With r2SCAN, we obtain for a neutral sulfur vacancy (V_S) (site 3 of 4) in 6R-tantalum disulphide (24-atom host supercell, S-rich regime) (remark: doubtful: it includes the strain energy of another functional's geometry) a formation energy of 3.25 eV.